Simulation summary

- Ir1 K1 S2 (space group P-3m1, #164): PBEsol E_form -0.8 eV/atom
- C₁₀H₁₀Br₆IN₂P (space group C2/m, #12): HSE06+D3(BJ) E_form -0.1 eV/atom
- As1 Ge1 Zr3 (space group Cmcm, #63): vdW-DF2 E_form -0.6 eV/atom
- Mg1 Pb3 S4 (space group R-3m, #166): PBEsol E_form -0.7 eV/atom
- Ti3Co4Ag (space group R-3m): rMS-RPBEl E_form -0.3 eV/atom
- TaNiSi (space group Pnma): PBEsol E_form -0.8 eV/atom
- Rh6IrPt (space group P4/mmm): r2SCAN E_form 0.0 eV/atom
- C2 N2 Te4 (space group P2₁/c, #14): optB88-vdW (remark: doubtful: it includes the strain energy of another functional's geometry) E_form 0.5 eV/atom